Calculated properties

overall deposition reaction W(CH3)6(g) + 3/4 (CH3)3CNH2(g) → W(s) + 3 CH3CH2CH3(g) + 3/4 NH3(g) / ωB97M-V with measured sublimation enthalpies (remark: this method missed its lab check) / reaction enthalpy at 298 K: -5.63 eV
reaction Mo(N(CH3)2)4(g) + 24/13 SiH4(g) → Mo(s) + 24/13 SiH3N(CH3)2(g) + 24/13 HN(CH3)2(g) + 4/13 C2H6(g) + 2/13 N2(g) / ωB97M(2) with measured sublimation enthalpies (remark: the same calculation in ωB97M-V missed its lab check) / reaction enthalpy at 298 K: -2.81 eV
reaction 1/3 [CuCl]3(g) + 1/4 Si2H6(g) → Cu(s) + 1/2 SiCl2(g) + 3/4 H2(g) / CCSD(T) with measured sublimation enthalpies / reaction enthalpy at 298 K: 0.05 eV
the reaction Ni(tmeda)Cl2(g) + 3 SiH4(g) → NiSi2(s) + tmeda(g) + SiCl2(g) + 6 H2(g), tmeda: tetramethylethylenediamine / ωB97M-V with measured sublimation enthalpies and rev-vdW-DF2's formation energy of the solid (remark: this method missed its lab check) / reaction enthalpy at 298 K: -0.34 eV
the reaction Rh(CH2CHCH2)(CO)2(g) + 3 NH3(g) → Rh(s) + 3 HCN(g) + 2 CO(g) + 11/2 H2(g) / CCSD(T) with measured sublimation enthalpies / reaction enthalpy at 298 K: 5.27 eV
reaction Ti(N(CH3)2)3Cp(g) + 13 AlH(CH3)2(g) → Al3Ti(s) + Al(CH3)2Cp(g) + 9 Al(CH3)3(g) + 3 HCN(g) + 19/2 H2(g) / ωB97M-V with measured sublimation enthalpies and rev-vdW-DF2's formation energy of the solid (remark: this method missed its lab check) / reaction enthalpy at 298 K: -1.24 eV
reaction PtF6(g) + 3/2 (CH3)2NNH2(g) → Pt(s) + CH3NCH2(g) + HCN(g) + 1/2 N2(g) + 6 HF(g) / ωB97M(2) with measured sublimation enthalpies (remark: the same calculation in ωB97M-V missed its lab check) / reaction enthalpy at 298 K: -9.69 eV
5 Ti(CH3CH(CH3)O)4 + 3 SiCl4 → Ti5Si3 + 20 CH3C(CH3)O + 4 H2 + 12 HCl (Ti5Si3 solid, all other species gaseous) / ωB97M(2) with measured sublimation enthalpies and rev-vdW-DF2's formation energy of the solid (remark: the same calculation in ωB97M-V missed its lab check) / reaction enthalpy at 298 K: 34.83 eV
the reaction NiCl2(g) + H2O(g) → Ni(s) + 1/2 O2(g) + 2 HCl(g) / ωB97M(2) with measured sublimation enthalpies (remark: the same calculation in ωB97M-V missed its lab check) / reaction enthalpy at 298 K: 1.42 eV
the reaction Sc(acac)3(g) + 1/3 Si3H8(g) → ScSi(s) + 9/4 CH3C(O)CHCCH2(g) + 15/4 CO(g) + 61/12 H2(g), acac: acetylacetonate / ωB97M-V with measured sublimation enthalpies and rev-vdW-DF2's formation energy of the solid (remark: this method missed its lab check) / reaction enthalpy at 298 K: 12.70 eV